At the r2SCAN shifted to the HSE06 gap level, ZnBeSe2 (No. 8) shows a refractive index at 589 nm (along b) of 2.51, a refractive index at 589 nm (at 4° from a) of 2.51 and a refractive index at 589 nm (nearly perpendicular to the ab plane) of 2.54.

According to r2SCAN+rVV10 shifted to the HSE06 gap, La2AgInTe5 (No. 36) has a refractive index at 589 nm (along a) of 4.18, a refractive index at 589 nm (along b) of 4.22 and a refractive index at 589 nm (along c) of 4.01.

According to r2SCAN shifted to the HSE06 gap, MgAl2SnO6 (No. 146) has a refractive index at 589 nm (across c) of 1.83 and a refractive index at 589 nm (along c) of 1.79.

At the r2SCAN+rVV10 shifted to the HSE06 gap level, C28H26Cl6N4Pt (No. 2) shows a refractive index at 589 nm (at 41° from a) of 1.72, a refractive index at 589 nm (nearly perpendicular to the ac plane) of 2.07 and a refractive index at 589 nm (at 16° from c) of 2.22.

At the r2SCAN+U shifted to the HSE06 gap level, Ba4FeTa10O30 (No. 44) shows a refractive index at 589 nm (along a) of 2.27, a refractive index at 589 nm (along b) of 2.21 and a refractive index at 589 nm (along c) of 2.23.

According to r2SCAN+rVV10 shifted to the HSE06 gap, C16H12Cl4N2O2 (C2/c) has a refractive index at 589 nm (at 12° from a) of 1.62, a refractive index at 589 nm (at 36° from c) of 2.17 and a refractive index at 589 nm (along b) of 2.36.

According to r2SCAN shifted to the HSE06 gap, AlTa2O6 (No. 136) has a refractive index at 589 nm (across c) of 1.96 and a refractive index at 589 nm (along c) of 1.82.

According to r2SCAN+U shifted to the HSE06 gap, NaTaVO5 (No. 15) has a refractive index at 589 nm (at 29° from a) of 2.12, a refractive index at 589 nm (at 52° from c) of 2.16 and a refractive index at 589 nm (along b) of 2.26.

According to r2SCAN shifted to the HSE06 gap, FrNaH2 (No. 129) has a refractive index at 589 nm (across c) of 1.81 and a refractive index at 589 nm (along c) of 1.82.

According to r2SCAN shifted to the HSE06 gap, AgVO3 (P21/m) has a refractive index at 589 nm (along a) of 2.16, a refractive index at 589 nm (along b) of 2.24 and a refractive index at 589 nm (perpendicular to the ab plane) of 2.30.

At the r2SCAN shifted to the HSE06 gap level, Ho(TeO3)Cl (No. 62) shows a refractive index at 589 nm (along a) of 1.84, a refractive index at 589 nm (along b) of 1.89 and a refractive index at 589 nm (along c) of 1.93.

At the r2SCAN+rVV10 shifted to the HSE06 gap level, C12H14MgN4O10 (P-1) shows a refractive index at 589 nm (at 46° from b) of 1.46, a refractive index at 589 nm (at 36° from c) of 1.80 and a refractive index at 589 nm (at 42° from a) of 1.85.

According to r2SCAN+rVV10 shifted to the HSE06 gap, CaInBr3 (No. 63) has a refractive index at 589 nm (along a) of 2.11, a refractive index at 589 nm (along b) of 2.12 and a refractive index at 589 nm (along c) of 2.10.

According to r2SCAN shifted to the HSE06 gap, CsKPbO3 (No. 15) has a refractive index at 589 nm (at 5° from a) of 1.88, a refractive index at 589 nm (nearly perpendicular to the ab plane) of 1.98 and a refractive index at 589 nm (along b) of 1.99.

At the r2SCAN shifted to the HSE06 gap level, Rb2Y2BiO6 (C2/m) shows a refractive index at 589 nm (perpendicular to the ab plane) of 1.91, a refractive index at 589 nm (along a) of 2.16 and a refractive index at 589 nm (along b) of 2.17.

According to r2SCAN+rVV10 shifted to the HSE06 gap, KNaZnS2 (No. 15) has a refractive index at 589 nm (along b) of 2.00, a refractive index at 589 nm (perpendicular to the bc plane) of 2.01 and a refractive index at 589 nm (along c) of 2.09.

According to r2SCAN+U shifted to the HSE06 gap, Ca2MnTiO6 (No. 14) has a refractive index at 589 nm (nearly perpendicular to the ab plane) of 2.47, a refractive index at 589 nm (at 5° from a) of 2.48 and a refractive index at 589 nm (along b) of 2.49.

At the r2SCAN shifted to the HSE06 gap level, CoAsS (No. 31) shows a refractive index at 589 nm (along a) of 5.35, a refractive index at 589 nm (along b) of 5.17 and a refractive index at 589 nm (along c) of 4.87.

At the r2SCAN shifted to the HSE06 gap with spin–orbit coupling level, AcH2At (No. 164) shows a refractive index at 589 nm (across c) of 2.43 and a refractive index at 589 nm (along c) of 2.48.

At the r2SCAN+U shifted to the HSE06 gap level, TbMnO4 (No. 141) shows a refractive index at 589 nm (across c) of 2.09 and a refractive index at 589 nm (along c) of 2.33.

At the r2SCAN shifted to the HSE06 gap level, Pt3V2Se8 (No. 55) shows a refractive index at 589 nm (along a) of 4.19, a refractive index at 589 nm (along b) of 3.75 and a refractive index at 589 nm (along c) of 4.59.

According to r2SCAN+rVV10 shifted to the HSE06 gap, NaLiPuCl5 (C2/c) has a refractive index at 589 nm (at 12° from c) of 1.65, a refractive index at 589 nm (along b) of 1.65 and a refractive index at 589 nm (at 11° from a) of 1.66.

At the r2SCAN shifted to the HSE06 gap level, Pr2PuN4 (No. 55) shows a refractive index at 589 nm (along a) of 3.17, a refractive index at 589 nm (along b) of 3.24 and a refractive index at 589 nm (along c) of 3.58.

At the r2SCAN shifted to the HSE06 gap level, SrZn2AsN (Cmcm) shows a refractive index at 589 nm (along a) of 3.67, a refractive index at 589 nm (along b) of 3.59 and a refractive index at 589 nm (along c) of 4.02.